First-principles data

Task: estimate the HSE result for a •N≡Al2Ga dangling bond with an added F, near the interface of Si₃N₄ on polar-face Al₀.₂₅Ga₀.₇₅N (1.0 Å into the Al0.25Ga0.75N from interface 2, the N face, (000-1), of Al0.25Ga0.75N against Si3N4) (remark: one site in one model; the site was built around H, so may be tight; a lower structure may be missing; a nearby site is lower; a lower state of another sort isn't counted; not checked against measurements).
Answer: E_bind(F) referenced to F interstitial 6.0 Å deep in Al₀.₂₅Ga₀.₇₅N, E_F at valence-band maximum of Al₀.₂₅Ga₀.₇₅N, positive for binding 3.43 eV